Crystal	Space group	Case	Functional	Mean hole mass in HSE06 [mₑ]
CdAlSbS	Pca21	carriers: holes	HSE06 with spin-orbit coupling where it matters, averaged at 300 K, over all directions	0.56